optB88-vdW//rev-vdW-DF2 run on atomic C adlayer on Ni/Si-terminated NiSi(111), 1.16 nm² surface supercell (remark: not checked against measurements; lies above a mixture of thinner and denser layers in rev-vdW-DF2) finished: mean formation energy per adsorbate (3.5 per nm², against CH4(g) and H2(g)) = 2.02 eV
rev-vdW-DF2 run on layer of O adatoms on ScSi(010) with Sc/Si termination (c < a < b setting), 1.16 nm² surface supercell (remark: not checked against measurements; the surface itself rearranges; lies above a mixture of thinner and denser layers in rev-vdW-DF2; the program warned about an electronic state) finished: mean formation energy per adsorbate (2.6 per nm², against O2(g)) = -4.14 eV, mean formation energy per adsorbate (9.5 per nm², against O2(g)) = -4.23 eV, mean formation energy per adsorbate (12.0 per nm², against O2(g)) = -4.29 eV
r²SCAN+rVV10//rev-vdW-DF2 run on C5H5 overlayer on Si-terminated CoSi2(111), 1.12 nm² surface supercell (remark: not checked against measurements; the surface itself rearranges; the thin slab's top layer has slid) finished: mean formation energy per adsorbate (3.6 per nm², against CH4(g) and H2(g)) = 6.15 eV, mean formation energy per adsorbate (5.4 per nm², against CH4(g) and H2(g)) = 6.61 eV
r²SCAN+rVV10//rev-vdW-DF2 run on Si adatom overlayer on Mo(111), 1.2 nm² surface supercell finished: mean formation energy per adsorbate (0.8 per nm², against SiH4(g) and H2(g)) = -2.07 eV, mean formation energy per adsorbate (5.8 per nm², against SiH4(g) and H2(g)) = -2.16 eV, mean formation energy per adsorbate (6.7 per nm², against SiH4(g) and H2(g)) = -1.95 eV, mean formation energy per adsorbate (8.3 per nm², against SiH4(g) and H2(g)) = -1.66 eV, mean formation energy per adsorbate (11.6 per nm², against SiH4(g) and H2(g)) = -1.31 eV, mean formation energy per adsorbate (14.1 per nm², against SiH4(g) and H2(g)) = -1.12 eV
RPBE//rev-vdW-DF2 run on B adatom overlayer on W(110), 1.14 nm² surface supercell (remark: lies above a mixture of thinner and denser layers in rev-vdW-DF2) finished: mean formation energy per adsorbate (2.6 per nm², against BH3(g) and H2(g)) = -1.24 eV, mean formation energy per adsorbate (10.5 per nm², against BH3(g) and H2(g)) = -1.27 eV, mean formation energy per adsorbate (14.1 per nm², against BH3(g) and H2(g)) = -1.24 eV, mean formation energy per adsorbate (22.0 per nm², against BH3(g) and H2(g)) = -1.19 eV
RPBE//rev-vdW-DF2 run on adlayer of atomic F on Ru/Si-terminated CsCl-type RuSi(110), 0.97 nm² surface supercell (remark: not checked against measurements; the surface itself rearranges; at best metastable in rev-vdW-DF2) finished: mean formation energy per adsorbate (10.3 per nm², against F2(g)) = -3.04 eV
r²SCAN+rVV10//rev-vdW-DF2 run on adsorbed layer of CH on Si-terminated C54-TiSi2(111), 1.36 nm² surface supercell (remark: not checked against measurements; the surface itself rearranges; at best metastable in rev-vdW-DF2) finished: mean formation energy per adsorbate (12.5 per nm², against CH4(g) and H2(g)) = 1.78 eV
r²SCAN+rVV10//rev-vdW-DF2 run on adlayer of MoCp on Si-terminated tetragonal MoSi2(112), 1.65 nm² surface supercell (remark: not checked against measurements; a forced packing, past saturation) finished: mean formation energy per adsorbate (4.2 per nm², against Mo(s), CH4(g) and H2(g)) = 4.90 eV, mean formation energy per adsorbate (4.8 per nm², against Mo(s), CH4(g) and H2(g)) = 5.49 eV